Computed values

At the r2SCAN level, cleavage through a sheet of V on Ru sites in the (0001) plane of Ru (space group P6<sub>3</sub>/mmc) (Γ_V = 3.95 nm⁻² (1 per 4 primitive 2D cells), cell charge q = 0, cleaved between atomic planes spaced by 2.13 Å) (remark: r2SCAN probably overstates the clean faces' magnetism) shows an energy per unit area to pull the two half-crystals rigidly apart by 2.2 Å of 5.437 J/m2 and a decohesion energy for complete rigid separation of 5.971 J/m2.
According to r2SCAN, cleavage through a sheet of Mn on Cu sites in the (111) plane of Cu (space group Fm-3m) (Mn coverage of the plane 18.09 atoms nm⁻² or 1 per primitive 1×1 cell, no net cell charge, cleavage through a 2.06 Å interlayer gap) has an energy per unit area to pull the two half-crystals rigidly apart by 2.2 Å of 3.105 J/m2 and a decohesion energy for complete rigid separation of 3.419 J/m2.